Calculated properties

Al (space group Fm-3m), in tension along [211], other stresses relaxed
functional: GGA-PBEsol
remark: past the first instability in r2SCAN
Cauchy stress at 15% tensile strain: 7.30 GPa
Cauchy stress at 17.5% tensile strain: 7.43 GPa
Cauchy stress at 20% tensile strain: 7.37 GPa
Cauchy stress at 22.5% tensile strain: 7.12 GPa

reaction NiCp(NO)(g) + 2 SiH3CH3(g) → NiSi2(s) + CpH(g) + HCHO(g) + 3/2 H2(g) + CH3(g) + NH3(g)
functional: rev-vdW-DF2
remark: this method missed its lab check, putting depositions too far uphill
ΔEel for the reaction: -0.32 eV
reaction free energy ΔG(T = 200 °C, pi = 1 bar for each gas): -1.82 eV
reaction free energy ΔG(T = 300 °C, pi = 1 bar for each gas): -2.13 eV
reaction free energy ΔG(T = 400 °C, pi = 1 bar for each gas): -2.44 eV

bare W(110), reaction [C5H7O2]* + HfCp(OMe)3 → OMe* + [C5H7O2]Hf(C5H5)(OMe)2* (HfCp(OMe)3 = (cyclopentadienyl)trimethoxohafnium) at a full inhibitor layer of acetylacetone (enol) (bound by Hacac → C5H7O2* + ½ H2; 2.7 per nm²), 1.48 nm² cell, gas at 10 Pa
functional: transition-state theory on optB88-vdW//r²SCAN+rVV10
remark: not checked against measurements; the product can fall back, so it assumes a further step that takes 1 s; with estimated vibrations
log10 of the site-normalised net rate (s⁻¹) at 150 °C, parallel reactions not considered: -27.1
log10 of the site-normalised net rate (s⁻¹) at 250 °C, parallel reactions not considered: -25.5
log10 of the site-normalised net rate (s⁻¹) at 350 °C, parallel reactions not considered: -24.5

elementary step CH2C(CH)N* + * → CH2CN* + CH* on Si-terminated TaSi2(10-12)
functional: harmonic transition-state theory on r²SCAN+rVV10//rev-vdW-DF2
remark: the same calculation in rev-vdW-DF2 missed its lab check on barriers
decadic logarithm of the forward rate coefficient in s⁻¹ at 200 °C: 6.0
decadic logarithm of the forward rate coefficient in s⁻¹ at 300 °C: 7.3
decadic logarithm of the forward rate coefficient in s⁻¹ at 400 °C: 8.2
log10 kb (s⁻¹ per site, unit coverages) at 300 °C: 9.0

NH2/NH-terminated amorphous Si3N4 (4.3 NH2/nm², 4.3 NH/nm²), reaction [C6H5S]* + HfCl4 → Cl* + [C6H5S]HfCl3 at a full inhibitor layer of benzenethiol (bound by PhSH + NH2* → C6H5S* + NH3; 3.4 per nm²), less one molecule per cell,, 1.16 nm² cell, gas at 10 Pa
functional: transition-state theory on HSE06-D3(BJ)//r²SCAN+rVV10
remark: not checked against measurements; an unconfirmed saddle; its edge-sharing tetrahedra may be unusually reactive; one patch of a glass that a learned potential made; the slab has a lower form; with estimated vibrations
log10 of the site-normalised net rate (s⁻¹) at 150 °C, parallel reactions not considered: -10.5
log10 of the site-normalised net rate (s⁻¹) at 250 °C, parallel reactions not considered: -6.2
log10 of the site-normalised net rate (s⁻¹) at 350 °C, parallel reactions not considered: -5.1

gas-phase dissociation CuCl(NMe3)⁻ → Cu(NMe3) + Cl⁻
functional: ωB97M-V//ωB97X-D3(BJ)
remark: not checked against measurements; the ion is at best metastable; a dipole-bound anion wouldn't show in this basis
0 K dissociation energy: 0.99 eV

reaction BBr3(thf)(g) + e⁻ → BBr2(thf)(g) + Br⁻(g), thf: tetrahydrofuran
functional: PBE0-D3(BJ)//ωB97X-D3(BJ)
remark: not checked against measurements
thermodynamic threshold energy at 0 K: 0.80 eV

gas-phase reaction V(NEtMe)4 → V(NHMe)(NEtMe)3 + C2H4
functional: PBE0-D3(BJ)
magnitude of the imaginary frequency at the transition state: 668 1/cm
TS C-H bond distance (cleaving bond): 1.763 Å
TS N-C bond distance (cleaving bond): 1.534 Å
forming N-H bond length in the transition state: 1.126 Å

a regular Si atom (as a self-trapping site) near the interface of monoclinic HfO2(001) on amorphous SiO2, 0.6 Å into the amorphous SiO2 from interface 1, at a site bonded to 4 O
functional: HSE
remark: one site in one model; a metastable level; the carrier is trapped on other atoms nearby; this method missed its lab check
(+2/+1) charge transition level above the VBM of monoclinic HfO2: 1.32 eV
depth of the (+2/+1) transition level below the m-HfO2 conduction-band edge: 4.36 eV
+2/+1 trap level above the valence band edge of amorphous SiO2: 1.86 eV
trap depth below the conduction band of amorphous SiO2, +2/+1 transition: 5.61 eV
(+1/0) charge transition level above the VBM of monoclinic HfO2: 0.96 eV
depth of the (+1/0) transition level below the m-HfO2 conduction-band edge: 4.72 eV

La1 Pd5 (space group No. 191), r2SCAN structure
functional: r²SCAN
areal ballistic conductance for transport normal to the (0001) plane: 0.736 ×10¹⁵ S/m²
areal ballistic conductance for transport normal to the (10-10) plane: 0.492 ×10¹⁵ S/m²
areal ballistic conductance for transport normal to the (11-20) plane: 0.504 ×10¹⁵ S/m²
areal ballistic conductance for transport normal to the (10-11) plane: 0.700 ×10¹⁵ S/m²

indium gallium oxide (amorphous, 1 In per 1 Ga), O atom (bonded to 1 In and 2 Ga; 2.72 Å from the defect) at an O vacancy holding one H (charge +1; as H on metal; the missing O was bonded to 1 In and 2 Ga; nearest metals Ga at 1.8 Å, Ga at 2.2 Å, In at 2.5 Å, Ga at 2.8 Å and In at 3.6 Å)
functional: LAK on r²SCAN geometries
remark: such values missed their lab check; a learned potential made the glass
C_Q(¹⁷O): 4.52 MHz

Ti3SiC2 (space group P63/mmc), Al migration by the vacancy mechanism, on Si's site, paired with a vacancy of Si
functional: optB86b-vdW on r²SCAN geometries
remark: the same calculation in r2SCAN missed its lab check; diffusion in real samples may be far faster
Q with thermal equilibrium vacancies (relative to bulk Si): 3.32 eV

zinc-blende SiGe (space group No. 216), C_i center, an ordered alloy, charge -1, spin 1/2, about Cs symmetry, nucleus: C with 2 Si at 1.78 Å and 1 Ge at 1.88 Å, part of the defect, 1.88 Å from the atom with the most spin
functional: PBEsol on HSE06 geometries
site spin magnetisation (Voronoi-cell integration): 0.014 electrons

Mo((CH3)3CN)2(N(CH3)2)2 adsorbed on Mo(110) precovered with 14.3 Zn per nm², 1.75 nm² cell
functional: r²SCAN+rVV10//rev-vdW-DF2
remark: the same calculation in rev-vdW-DF2 missed its lab check on clean surfaces
binding energy to the surface (negative if bound): -1.74 eV

a 6-atom Ir cluster on α-cristobalite SiO2(101) with 4.9 F per nm², unreacted with the surface
functional: r²SCAN+rVV10
remark: this method missed its lab check; rests on an intact structure that is metastable against reacting with the surface; the flat form isn't level
energy of the heaped or upright form less the flat-lying form: -1.48 eV

gaseous Ti(OEt)4⁻, doublet, anion of: tetraethoxotitanium
functional: ωB97X-D3(BJ)
net Hirshfeld charge on the Ti atom: 0.48 e
least positive Hirshfeld charge on one ethoxo ligand: -0.39 e
most positive Hirshfeld charge on one ethoxo ligand: -0.36 e
Hirshfeld Nα − Nβ for the Ti atom: 0.89
lowest Hirshfeld spin population on one ethoxo ligand: 0.02
highest Hirshfeld spin population on one ethoxo ligand: 0.04